Calculated properties

Mo diffusion along the bcc W Σ3[1-10](111) STGB; r2SCAN (remark: this method missed its lab check); vacancy-mediated migration barrier of substitutional Mo on W sites along [1-10], as an Mo–vacancy pair 0.91 eV; vacancy-mediated migration barrier of substitutional Mo on W sites along [11-2], as an Mo–vacancy pair 0.91 eV; Em(Mo_i) along [1-10], interstitial or interstitialcy 1.56 eV; Em(Mo_i) along [11-2], interstitial or interstitialcy 1.56 eV